Computed values

We ran r2SCAN meta-GGA on CaBi3O6 (space group R-3) and found that its width of the clear window above the lowest plasmon is 0.13 eV, its width of the hyperbolic range of photon energy is 1.14 eV, its chroma C* is 2, its lightness L* is 47, its redness a* is -1 and its yellowness b* is 2.
When TaNb2WS8 (space group Imm2) is calculated with r2SCAN meta-GGA, the width of the clear window above the lowest plasmon is 0.00 eV, the width of the hyperbolic range of photon energy is 0.17 eV, the chroma C* is 9, the lightness L* is 61, the redness a* is -2 and the yellowness b* is -8.
When Mg₂Sn₉O₁₃ (space group C2/m) is calculated with r2SCAN meta-GGA, the width of the clear window above the lowest plasmon is 0.00 eV, the width of the hyperbolic range of photon energy is 1.02 eV, the chroma C* is 14, the lightness L* is 67.1, the redness a* is -8 and the yellowness b* is 12.
When LiNd₂S₃ (space group C2/m) is calculated with r2SCAN meta-GGA, the width of the clear window above the lowest plasmon is 0.00 eV, the width of the hyperbolic range of photon energy is 0.00 eV, the chroma C* is 18, the lightness L* is 34, the redness a* is -2 and the yellowness b* is -18.
When NaBa2O (space group Cmme) is calculated with r²SCAN+rVV10, the width of the clear window above the lowest plasmon is 0.76 eV, the width of the hyperbolic range of photon energy is 0.00 eV, the chroma C* is 19, the lightness L* is 73.8, the redness a* is 6 and the yellowness b* is 18.
When Sr₅Hg₂ (space group C2/c) is calculated with r2SCAN meta-GGA, the width of the clear window above the lowest plasmon is 0.00 eV, the width of the hyperbolic range of photon energy is 0.00 eV, the chroma C* is 1, the lightness L* is 79, the redness a* is 1 and the yellowness b* is 0.0.
When Y₅GeTe₅ (space group C2/m) is calculated with r2SCAN meta-GGA, the width of the clear window above the lowest plasmon is 0.36 eV, the width of the hyperbolic range of photon energy is 0.00 eV, the chroma C* is 6, the lightness L* is 61, the redness a* is 0.00 and the yellowness b* is -6.
We ran r2SCAN meta-GGA on pyrite-type Ir₃Te₈ (space group R3̄) and found that its width of the clear window above the lowest plasmon is 0.08 eV, its width of the hyperbolic range of photon energy is 0.14 eV, its chroma C* is 1, its lightness L* is 74.1, its redness a* is 1 and its yellowness b* is -1.
We ran r2SCAN meta-GGA on Sr3Ta2O7 (space group I4/mmm) and found that its width of the clear window above the lowest plasmon is 0.32 eV, its width of the hyperbolic range of photon energy is 0.60 eV, its chroma C* is 79, its lightness L* is 61, its redness a* is 44 and its yellowness b* is 66.
When Sc₁₁Se₁₂ (space group Cmmm) is calculated with r2SCAN meta-GGA, the width of the clear window above the lowest plasmon is 0.00 eV, the width of the hyperbolic range of photon energy is 0.00 eV, the chroma C* is 42, the lightness L* is 45, the redness a* is 42 and the yellowness b* is 2.
When Zr₇N₈ (space group P1̄) is calculated with r2SCAN meta-GGA, the width of the clear window above the lowest plasmon is 0.00 eV, the width of the hyperbolic range of photon energy is 0.00 eV, the chroma C* is 44, the lightness L* is 68, the redness a* is 22 and the yellowness b* is 38.
We ran r²SCAN+rVV10 on Sr₂NbO₄ (space group I4/mmm) and found that its width of the clear window above the lowest plasmon is 2.61 eV, its width of the hyperbolic range of photon energy is 0.55 eV, its chroma C* is 5, its lightness L* is 31, its redness a* is -3 and its yellowness b* is -4.
When Nd₂BiO₂ (space group I4/mmm) is calculated with r2SCAN meta-GGA, the width of the clear window above the lowest plasmon is 0.47 eV, the width of the hyperbolic range of photon energy is 1.79 eV, the chroma C* is 46, the lightness L* is 53, the redness a* is 45 and the yellowness b* is 7.
When KSmB₁₂ (space group Fm3̄m) is calculated with r2SCAN meta-GGA, the width of the clear window above the lowest plasmon is 1.30 eV, the width of the hyperbolic range of photon energy is 0.00 eV, the chroma C* is 3, the lightness L* is 65, the redness a* is -2 and the yellowness b* is 2.
When KBa₂Nb₃O₉ (space group P3̄m1) is calculated with r2SCAN meta-GGA, the width of the clear window above the lowest plasmon is 2.34 eV, the width of the hyperbolic range of photon energy is 0.00 eV, the chroma C* is 48, the lightness L* is 21, the redness a* is 46 and the yellowness b* is -15.
When TiOF (space group P4/mmm) is calculated with r²SCAN+D4, the width of the clear window above the lowest plasmon is 2.01 eV, the width of the hyperbolic range of photon energy is 0.70 eV, the chroma C* is 31, the lightness L* is 75, the redness a* is 3 and the yellowness b* is 31.
We ran r2SCAN meta-GGA on trivanadium heptoxide (V₃O₇) (space group I4/mmm) and found that its width of the clear window above the lowest plasmon is 0.03 eV, its width of the hyperbolic range of photon energy is 0.64 eV, its chroma C* is 9, its lightness L* is 52, its redness a* is -4 and its yellowness b* is -8.
When Rb₃In₂Sb₂ (space group Immm) is calculated with r²SCAN+rVV10, the width of the clear window above the lowest plasmon is 0.82 eV, the width of the hyperbolic range of photon energy is 0.40 eV, the chroma C* is 6, the lightness L* is 61.4, the redness a* is 1 and the yellowness b* is -5.
We ran r2SCAN meta-GGA on Sc₃TeSe₃ (space group I4₁32) and found that its width of the clear window above the lowest plasmon is 0.00 eV, its width of the hyperbolic range of photon energy is 0.00 eV, its chroma C* is 11, its lightness L* is 63, its redness a* is -11 and its yellowness b* is -2.
We ran r2SCAN meta-GGA on Ba₄SnSb (space group I4₁/amd) and found that its width of the clear window above the lowest plasmon is 0.35 eV, its width of the hyperbolic range of photon energy is 0.00 eV, its chroma C* is 6, its lightness L* is 65, its redness a* is 3 and its yellowness b* is -5.